DFT results

## Y2CuZnAs2O2 (P-4m2), neutral Cu-on-Y antisite defect, 32-atom simulation cell, with respect to the elemental phases
optB88-vdW results
remark: doubtful: it includes the strain energy of another functional's geometry
E_f: 7.49 eV

## NbIr3 (Pm-3m), (3 1 1) facet, film thickness 3.5 Å
hybrid DFT (HSE06) results
density of electronic states g(E) within roughly 0.2 eV on either side of the Fermi level: 0.685 states/eV per atom

## Mn3Fe4 (C2/m)
hybrid DFT (HSE06) results
remark: doubtful: it includes the strain energy of another functional's geometry
formation energy per atom: 0.69 eV atom⁻¹

## Mg2MnNi3 (P6_3/mmc)
hybrid DFT (HSE06) results
remark: doubtful: it includes the strain energy of another functional's geometry
formation energy per atom: -0.16 eV atom⁻¹

## AgP2BiSe6 (R-3), sheet, layer number N = 1
rev-vdW-DF2 results
hole effective mass (harmonic mean over directions): 0.945 mₑ

## Hf3TiP4, (11-20) film, thickness ~7 Å, Sb replacing the outermost P atoms
DFT (r2SCAN) results
calculated energy gap: 0.00 eV

## HfTaS2Se2 (P3m1), neutral S-on-Se antisite defect (next to 3 Hf), 24 atoms/cell
r²SCAN+rVV10+SOC results
density of electronic states g(E) within roughly 0.4 eV on either side of the Fermi level: 0.339 states/eV per atom

## Ca3Mg4 (I4/mmm), (1 1 0) facet, film thickness 7.9 Å
DFT-PBEsol results
remark: doubtful
density of electronic states g(E) within roughly 0.2 eV on either side of the Fermi level: 0.852 states/eV per atom

## Mg2CrMn3S8 (R-3m), As atom occupying a S lattice site (next to 1 Mg and 3 Mn), 1/16 substitution
DFT (r2SCAN) results
lattice constant a: 7.264 Å
lattice parameter c: 17.84 Å
doped-site bond distance d_avg, averaged over the 4 nearest neighbours: 2.518 Å
volumetric strain based on volume per atom: 0.441 %

## Na3TeF (Pm-3m), I atom occupying a Te lattice site, 1/8 substitution
MS-PBEl results
remark: doubtful: it includes the strain energy of another functional's geometry
substitution energy E_sub: 1.59 eV

## CuCdAlTe3 (Cm), (0 1 0) facet, film thickness 6.5 Å
HISS results
calculated direct gap E_g,dir: 1.953 eV

## CdZnI4 (P-4m2), Br atom occupying an I lattice site (next to 2 Cd), 1/16 substitution
HSE06+D3(BJ) results
remark: doubtful: it includes the strain energy of another functional's geometry
substitution energy E_sub: -0.23 eV

## ZrAgCu (P-6m2), Hf atom occupying a Zr lattice site, 1/12 substitution
SG4 results
density of electronic states g(E) within roughly 0.4 eV on either side of the Fermi level: 0.651 states/eV per atom

## YSc3Al2N6 (P2/m), neutral Y-on-Sc antisite defect (site 2 of 2), 24 atoms/cell
hybrid DFT (HSE06) results
calculated largest E_g near the Fermi energy: 1.306 eV
calculated gap between the highest occupied and lowest unoccupied levels: 1.306 eV

## Ca4ZnCdN4 (Cmmm)
PBEsol+D3(BJ) results
remark: doubtful: it includes the strain energy of another functional's geometry
formation energy referenced to the I4/mmm phases of Ca2ZnN2 and Ca2CdN2: 6.202 meV/atom

## LaTeO (Cmce)
DFT (r2SCAN) results
calculated energy gap: 0.00 eV